Simulation summary

We ran HSE12 on cubic InCo₂Mn in Fm3̄m and found that its total magnetic moment per atom is 2.0 μB per atom.
We ran PBEsol+SOC on MoAu5 in Cmmm (remark: not the ground state) and found that its total magnetic moment per atom is 0.3 μB per atom.
We ran GGA-PBEsol on tetragonal CoRu₃NbTi₃ in P4mm and found that its total magnetic moment per atom is 0.2 μB per atom.
When hexagonal SnFe₄C₂Se in P6̄m2 is calculated with rMS-RPBEl, the total magnetic moment per atom is 0.6 μB per atom.
When tetragonal NbCoMnSi₂ in I4̄m2 (cell parameters taken from MnCoZrSi₂) is calculated with SOGGA, the total magnetic moment per atom is 0.3 μB per atom.
We ran LDA on monoclinic MnAsS₄ in C2/m (moments aligned ↑↑↓) and found that its total magnetic moment per atom is 0.1 μB per atom.
When cubic CoMn₄Nb in F4̄3m is calculated with LDA, the total magnetic moment per atom is 0.0 μB per atom.
When Fe8CoNi in P3m1 is calculated with r²SCAN, the total magnetic moment per atom is 2.5 μB per atom.
When tetragonal Al₂Pd₅U in I4/mmm ((110) plane strained biaxially by +1.5%) is calculated with r²SCAN, the total magnetic moment per atom is 0.3 μB per atom.
When orthorhombic GaCe in Cmcm is calculated with r²SCAN (remark: doubtful: the cell isn't fully relaxed), the total magnetic moment per atom is 0.6 μB per atom.
When hexagonal Co₆NiGe in P6̄m2 ((0001) plane strained biaxially by -0.75%) is calculated with vdW-DF2, the total magnetic moment per atom is 1.2 μB per atom.
When monoclinic ZrVTiTaS₈ in P2/m is calculated with HSE06+D3(BJ), the total magnetic moment per atom is 0.2 μB per atom.